rMS-RPBEl predicts that trigonal Ba₃CaFe₂S₉ [P3m1] (remark: not the ground state) has a density of electronic states g(E) within roughly 0.4 eV on either side of the Fermi level of 0.686 states/eV per atom and a largest local spin magnetic moment μ_spin of 2.090 μB.
rev-vdW-DF2 predicts that hexagonal ZnTa₃B₈ [P6/mmm] (lattice parameters set to MgTa₃B₈ values) has a density of electronic states g(E) within roughly 0.4 eV on either side of the Fermi level of 0.232 states/eV per atom.